Simulation summary

Calculations on a Si atom (in F2Si; bonded to 2 F, and to O and Si of the surface) of reacted SiF2 (inserted into a surface Si-O bond) on amorphous SiO<sub>2</sub> surface at a coverage of 4.1 OH per nm² (coverage 0.69 per nm²) with PBEsol ΔSCF on r2SCAN+rVV10 geometries (remark: not checked against measurements; one small patch, and a learned potential made the glass; the surface is metastable, as it has a lower form; other products may be lower) yield a Si 2p3/2 chemical shift referenced to the silicon atom bonded to 2 F in the free SiF<sub>2</sub> molecule of -1.86 eV.
With r2SCAN ΔSCF on r2SCAN+rVV10 geometries, we obtain for a Si atom (in C3H7Cl2Si; bonded to C and 2 Cl, and to O of the surface) of reacted Si(nPr)Cl3 (split into C3H7Cl2Si (on O) and Cl (on Hf)) on amorphous HfO<sub>2</sub> surface at a coverage of 6.7 OH per nm² (coverage 0.84 per nm²) (remark: not checked against measurements; one small patch, and a learned potential made the glass; other products may be lower) a core-level Si 2p3/2 binding-energy shift (relative to Si bonded to C and 3 Cl in gaseous Si(nPr)Cl3) of -1.89 eV, an initial-state part of the Si 2p3/2 shift (relative to Si bonded to C and 3 Cl in gaseous Si(nPr)Cl3) of -1.08 eV and a final-state (screening) part of the Si 2p3/2 shift (relative to Si bonded to C and 3 Cl in gaseous Si(nPr)Cl3) of -0.81 eV.
With PBEsol ΔSCF on r2SCAN+rVV10 geometries, we obtain for a Si atom (bonded to 2 H and 2 Cl, and to O of the surface) of intact adsorbed SiH2Cl2 on hydroxylated α-Al2O3(0001), with 15.3 bridging OH per nm² (coverage 0.73 per nm²) (remark: not checked against measurements; a bond of the surface opens) a Si 2p3/2 core-level shift (CLS) referenced to Si with 2 H and 2 Cl neighbors in the free SiH<sub>2</sub>Cl<sub>2</sub> molecule of -2.54 eV.
Calculations on a Si atom (in C6H18N3Si; bonded to 3 N, and to O of the surface) of reacted SiH(NMe2)3 (split into C6H18N3Si (on O) and H (on Ga)) on amorphous InGaZnO4 with 6.9 OH per nm² (coverage 0.86 per nm²) with PBEsol ΔSCF on r2SCAN+rVV10 geometries (remark: not checked against measurements; one small patch, and a learned potential made the glass; the surface is metastable, as it has a lower form; other products may be lower) yield a core-level Si 2p3/2 binding-energy shift (relative to Si bonded to H and 3 N in gaseous SiH(NMe2)3) of 0.18 eV.
Calculations on a Si atom (in C3H9Si; bonded to 3 C, and to O of the surface) of reacted SiMe3Cl (split into C3H9Si (on O) and Cl (on Mo)) on 0.5 ML O(3-fold hollow)/Mo(110)-(2×1) (coverage 0.89 per nm²) with r2SCAN ΔSCF on r2SCAN+rVV10 geometries (remark: not checked against measurements; other products may be lower) yield a vacuum-referenced Si 2p3/2 binding-energy shift (work function of the adsorbate-free surface added) vs. Si bonded to 3 C and Cl in gas-phase trimethylsilyl chloride of -0.99 eV, an initial-state part of the Si 2p3/2 shift (relative to Si bonded to 3 C and Cl in gaseous SiMe3Cl, after adding the adsorbate-free surface's work function) of 0.69 eV and a final-state (screening) part of the Si 2p3/2 shift (relative to Si bonded to 3 C and Cl in gaseous SiMe3Cl, after adding the adsorbate-free surface's work function) of -1.68 eV.
Calculations on a Si atom (bonded to 3 H and N; Si-N 1.74 Å; one of 2 alike) of intact adsorbed trisilylamine on Ru(0001), with a quarter layer of O in hcp hollows (2×2) (coverage 0.99 per nm²) with PBEsol ΔSCF on r2SCAN+rVV10 geometries (remark: not checked against measurements; at best metastable, as a reacted form is lower) yield a Si 2p3/2 XPS chemical shift vs. Si bonded to 3 H and N in the free SiH<sub>3</sub>(NSi<sub>2</sub>H<sub>6</sub>) molecule, corrected by adding the work function of the surface without the adsorbate of -0.81 eV.
Calculations on a Si atom (bonded to 3 Cl and Si; one of 2 alike) of intact adsorbed Si2Cl6 on pristine NiSi(010) in the Pnma setting with b as the smallest lattice parameter (coverage 0.89 per nm²) with PBEsol ΔSCF on r2SCAN+rVV10 geometries (remark: not checked against measurements; the thin slab distorts; the surface is metastable, as it has a lower form; at best metastable, as a reacted form is lower) yield a Si 2p3/2 core-level shift relative to Si bonded to 3 Cl and one Si in gas-phase Si<sub>2</sub>Cl<sub>6</sub> after adding the work function of the adsorbate-free surface of -1.44 eV.
Calculations on a Si atom (in C6H14NSi; bonded to N, and to 3 Ir of the surface) of reacted SiH3(NiPr2) (split into C6H14NSi (on Ir) and 3 × H (on Ir)) on clean Ir(111) (coverage 0.98 per nm²) with PBEsol ΔSCF on r2SCAN+rVV10 geometries (remark: not checked against measurements; other products may be lower) yield a Si 2p3/2 XPS chemical shift vs. Si bonded to 3 H and N in the free SiH<sub>3</sub>(NiPr<sub>2</sub>) molecule, corrected by adding the work function of the surface without the adsorbate of -0.90 eV.